CuIn3P2Te2 in P-4m2 by HSE06 -> computed energy band gap 0.81 eV
CaPb2MgTe2O12 in I41md by r2SCAN+rVV10 -> K0 148 GPa